Simulation summary

Within DFT-HSE06, Mg on Si's site next to P on C's site in 4H-SiC [P63mc] (4H polytype, charge +1, spin 1, on the quasi-cubic site of C and the quasi-cubic site of Si, about Cs symmetry) is found to have a N↑ − N↓ summed over all C atoms of 1.66 electrons, a N↑ − N↓ summed over all Mg atoms of 0.10 electrons, a N↑ − N↓ summed over all P atoms of 0.14 electrons and a N↑ − N↓ summed over all Si atoms of 0.10 electrons.